{"formula": "bare MgO(100)", "case": "surface Mg atom (bonded to 5 O; 2.2 Å below the adsorbate-free surface's top heavy atom) beside intact adsorbed ZrCp(NMe2)3, coverage 0.71 per nm²", "xc": "r2SCAN ΔSCF on r2SCAN+rVV10 geometries", "remark": "its lab check passed, but had no case like this; its calibration, in a metal, may not carry over; a bond of the surface opens", "core-level Mg 2p3/2 binding energy (from the vacuum level of the adsorbate-free surface, calibrated to one measured line) [eV]": 53.43}